Computed values

We ran HSE06 hybrid DFT on an N dangling bond (backed by two Si) with Se in place of the N near the interface of SiO2 on Si3N4 (4.4 Å into the amorphous Si3N4 from interface 1) (remark: one site in one model; the glass itself may hold the carrier; this method missed its lab check) and found that its transition level above valence band of amorphous Si3N4 (+2/+1) is 0.59 eV and its transition level above valence band of amorphous Si3N4 (+1/0) is 0.76 eV.